SiCl$_2$(CH$_3$)$_2$ + Al(CH$_3$)$_3$ → SiCl(CH$_3$)$_3$ + Al(CH$_3$)$_2$Cl TS (ligand exchange, gas phase), on the singlet surface by ωB97X-D3(BJ) → Al-Cl distance (forming bond) 2.23 Å, MBO of the forming Al–Cl bond 0.70
Si1 Ti1 (Pnma, #62), Cr diffusion via vacancies, substituting for Ti, with an Ti vacancy partner, cell setting b < c < a, rich conditions bounded by the elemental phases or by spontaneous vacancy formation, other compounds neglected by RPBE on r2SCAN geometries (remark: the same calculation in r2SCAN missed its lab check; diffusion in real samples may be far faster) → E$_a$ for diffusion, equilibrium c$_v$, Ti-rich 5.83 eV, E$_a$ for diffusion, equilibrium c$_v$, Si-rich 4.35 eV